[DFT-r2SCAN] chalcopyrite silver gallium selenide, in the NaGaSe₂ lattice: effective mass of electrons = 0.09 m_e
[SevenNet-0 (machine-learned potential)] Hf₂Co₁₂P₇ (space group P6̄): softest optical mode frequency at q = 0 (negative if unstable) = -59.03 cm-1